## low-density amorphous structure of InGaZnO4 at 4.75 grams per cubic centimetre, O atom (bonded to 1 In, 1 Ga and 2 Zn; 3.26 Å from the defect) at an O vacancy holding one H (charge -1; as H on metal; the missing O was bonded to 1 In, 2 Ga and 1 Zn; nearest metals Ga at 1.9 Å, Ga at 2.2 Å, In at 2.3 Å, Ga at 2.9 Å and Zn at 3.0 Å)
LAK on r²SCAN geometries results
remark: such values missed their lab check; a learned potential made the glass; metals trap two of the electrons, and in HSE06 such forms are almost never as stable as charge +1; the sign means little, as η is near 1
quadrupole coupling C_Q of ¹⁷O: 1.62 MHz